First-principles data

Q: What does HSEsol give for Cs4Li4Cu2Ga2Se5S3 (C2, monoclinic)?
A: The calculated E_g (direct) is 2.76 eV and the energy above the lowest-energy combination of other phases is 11 meV atom⁻¹.

Task: estimate the r²SCAN result for Na8Ta9N18 (C2/m, monoclinic).
Answer: cell volume per atom 12.3 Å3/atom

Q: What does HSE06 give for Li2Nb3O6H (P-6m2, hexagonal)?
A: The calculated E_gap is 2.26 eV.

Task: estimate the r²SCAN+D4 result for La2CBr2 (P-3m1).
Answer: E_f -1.40 eV per atom

Task: estimate the HSE06 result for Pb3VO4(PO4) (R3m, rhombohedral).
Answer: calculated E_gap 4.38 eV

Task: estimate the r²SCAN+D4 result for MoTeSe (P-3m1, trigonal).
Answer: density 7.20 g/cm³ and energy above the lowest-energy combination of other phases 29 meV atom⁻¹

Task: estimate the r²SCAN+rVV10 result for TaVO4 (I41md).
Answer: bulk modulus 237 GPa

Q: What does r²SCAN+rVV10 give for CsPb2BiSe2S2 (R-3m)?
A: The cell volume per atom is 30.1 Å3/atom.

Q: What does r²SCAN+rVV10 give for a (11-20) slab of NaSnP (R3m, rhombohedral)?
A: The surface energy γ is 0.77 J m⁻².

Task: estimate the HSE06 result for CuZn2RhO4 (P-3m1).
Answer: calculated E_gap 2.57 eV

Task: estimate the r²SCAN result for Ca2Cu6Pt7AuO24 (P-1).
Answer: density 9.41 g/cm³, energy above the lowest-energy combination of other phases 60 meV atom⁻¹, atomization energy per atom 4.35 eV per atom and density of states at the Fermi level 0.04 per eV per atom

Task: estimate the r²SCAN+U result for KNi2AlO6 (R-3, rhombohedral).
Answer: elastic shear modulus 41 GPa and elastic modulus (E) 105 GPa